DFT results

Pd-Cu compound PdCu₄ in #12, (010) face, 5.5 Å thin film by r2SCAN+rVV10 (remark: doubtful) => E_vac − E_F 4.73 eV
Cu₂ZnSiS₃Se in #8 by DFT-PBEsol => average volume per atom 18.3 A^3/atom
magnesium zinc oxide MgZn₂O₃ in #31, (100) face, 9.7 Å thin film by DFT (LDA) => IP 5.90 eV
lead zirconium tin oxide Pb₂ZrSnO₆ in #146 by DFT-PBEsol => direction-averaged hole mass m_h (harmonic mean) 1.089 mₑ, G_H 64.36 GPa, modulus of elasticity (Hill average) 165.1 GPa, highest Gamma-point phonon wavenumber of the calculated cell 752.5 cm^-1, PbSnO₃–PbZrO₃ mixing energy (R3c endmembers as reference) -17.71 meV/atom, ν_VRH 0.283
LiLa2SbO6 in P21/c, (010) surface, 5.7 Å film by HSEsol+SOC => calculated band gap E_g 3.90 eV
lanthanum scandium oxide La₃ScO in #221, neutral hydrogen at an interstitial site (Hᵢ), 35 atoms/cell by r2SCAN-L => density of states within about 0.4 eV of the Fermi energy 1.013 states/eV per atom
Hf-Zr-Sn compound HfZrSn in #62 by DFT-r2SCAN => cell length a 5.941 angstrom, unit cell dimension b 4.842 angstrom, c 9.139 angstrom, theoretical density 9.814 g/cm3, avg. NN distance r_NN 2.989 angstrom, closest atom–atom distance 2.981 angstrom
ordered Hf₀.₅Zr₀.₅S₂, neutral sulfur vacancy defect (v_S) (next to 1 Hf and 2 Zr) in a sheet, 24 atoms/cell by DFT-HSE06 (remark: doubtful: the moment doesn't fit the electron count, so bands are partly filled on this k-mesh) => calculated largest gap near E_F 2.120 eV, calculated E_LUMO − E_HOMO 0.000 eV, M_tot per cell 1.5 μ_B, highest spin magnetic moment among all atomic sites 0.347 μ_B
Pd-Au-Zn compound PdAu₂Zn₂ in #166 by DFT-r2SCAN => cell length a 4.309 angstrom, c 14.42 angstrom, theoretical density 13.56 g/cm3, avg. NN distance r_NN 2.626 angstrom, closest atom–atom distance 2.618 angstrom
InAlBSb₃(010) slab in #8, 4.2 Å thin film by DFT (LDA) (remark: doubtful: it includes the strain energy of another functional's geometry) => surface energy σ 0.53 J/m2
UB2O6, neutral O vacancy (next to 1 U) in a sheet, 27-atom cell by LDA+U (remark: doubtful) => electron affinity (EA) 4.84 eV
ruthenium oxide Ru₂O₅ in #12, (001) face, 9.7 Å thin film by BEEF-vdW => surface energy σ 0.59 J/m2